- TiVSi4 (space group P21/m), (010) surface, 3.6 Å film: GGA-PBE electronic DOS in a window of about ±0.2 eV centered on the Fermi energy 0.559 states/eV per atom
- Cu3Au-type TiZn3, (111) surface, 11.1 Å film: GGA-PBEsol electronic DOS in a window of about ±0.2 eV centered on the Fermi energy 0.824 states/eV per atom
- alpha-Zr (space group P63/mmc), (0001) surface, 10.2 Å film: PBEsol+SOC electronic DOS in a window of about ±0.2 eV centered on the Fermi energy 1.558 states/eV per atom
- CoCuAl (space group F-43m), (110) surface, 7.7 Å film: GGA-PBEsol electronic DOS in a window of about ±0.2 eV centered on the Fermi energy 0.831 states/eV per atom, spin polarization ratio near the Fermi energy -66.95 %, maximum atom-resolved spin moment 1.662 μB
- NiCuAl2 (space group P4/mmm), (110) surface, 4.1 Å film: GGA-PBE electronic DOS in a window of about ±0.2 eV centered on the Fermi energy 0.376 states/eV per atom
- Al2Cu, slab model of the (100) surface, about 13 Å thick, with Ir for the outermost Cu: DFT-LDA electronic DOS in a window of about ±0.2 eV centered on the Fermi energy 0.390 states/eV per atom
- RhCo4 (space group I4/m), (110) surface, 7.9 Å film: r²SCAN electronic DOS in a window of about ±0.2 eV centered on the Fermi energy 0.839 states/eV per atom, spin polarization ratio near the Fermi energy -64.63 %, maximum atom-resolved spin moment 2.161 μB
- PdNiSi (space group P-62m), (10-10) surface, 21.3 Å film: GGA-PBEsol electronic DOS in a window of about ±0.2 eV centered on the Fermi energy 0.286 states/eV per atom
- TiTaAl4 (space group Amm2), (010) surface, 7.9 Å film: GGA-PBE electronic DOS in a window of about ±0.2 eV centered on the Fermi energy 0.517 states/eV per atom
- Y2AlSi2 (space group Immm), (100) surface, 4.1 Å film: GGA-PBEsol (remark: doubtful) electronic DOS in a window of about ±0.2 eV centered on the Fermi energy 0.491 states/eV per atom
- tetragonal BaFe2As2 (space group I4/mmm), (101) surface, 11.4 Å film: PW91 (remark: doubtful) electronic DOS in a window of about ±0.2 eV centered on the Fermi energy 1.206 states/eV per atom
- ZnAl2 (space group Immm), (001) surface, 8.5 Å film: PBE+D3 electronic DOS in a window of about ±0.2 eV centered on the Fermi energy 0.355 states/eV per atom
- Ta2Nb3N5 (space group Amm2), (010) surface, 7.4 Å film: WC electronic DOS in a window of about ±0.2 eV centered on the Fermi energy 0.551 states/eV per atom
- PtPdMg2 (space group C2/m), (010) surface, 6.0 Å film: r²SCAN electronic DOS in a window of about ±0.2 eV centered on the Fermi energy 0.380 states/eV per atom
- LaPd2Sb2 (space group P4/nmm), (100) surface, 4.6 Å film: r²SCAN (remark: doubtful: the k-mesh, or the interpolation on it, may be too coarse) electronic DOS in a window of about ±0.2 eV centered on the Fermi energy 0.446 states/eV per atom
- SnSi2 (space group I4/mmm): GGA-PBE electronic DOS in a window of about ±0.2 eV centered on the Fermi energy 0.456 states/eV per atom, Fermi-surface average of v_F 12.43 10⁵ m/s
- WGeSi (space group I4mm): r²SCAN+SOC electronic DOS in a window of about ±0.2 eV centered on the Fermi energy 0.107 states/eV per atom
- TiVN2 (space group P4/mmm), (110) surface, 8.3 Å film: GGA-PBEsol electronic DOS in a window of about ±0.2 eV centered on the Fermi energy 0.669 states/eV per atom
- TiVGe4 (space group F222), (110) surface, 6.5 Å film: DFT-LDA electronic DOS in a window of about ±0.2 eV centered on the Fermi energy 0.670 states/eV per atom
- HfZr2CN2 (space group P-3m1), (10-10) surface, 8.4 Å film: GGA-PBEsol electronic DOS in a window of about ±0.2 eV centered on the Fermi energy 0.345 states/eV per atom
- In, slab model of the (111) surface, about 10 Å thick, with Mg for the outermost In: r²SCAN (remark: doubtful) electronic DOS in a window of about ±0.2 eV centered on the Fermi energy 0.313 states/eV per atom
- Zr2TiC3 (space group Immm), (001) surface, 19.5 Å film: GGA-PBE electronic DOS in a window of about ±0.2 eV centered on the Fermi energy 0.258 states/eV per atom
- TaTiRu2 (space group P4/mmm), (110) surface, 4.3 Å film: GGA-PBEsol (remark: doubtful) electronic DOS in a window of about ±0.2 eV centered on the Fermi energy 0.796 states/eV per atom
- Zr3Ga2 (space group P4/mbm), (100) surface, 3.6 Å film: r²SCAN electronic DOS in a window of about ±0.2 eV centered on the Fermi energy 1.430 states/eV per atom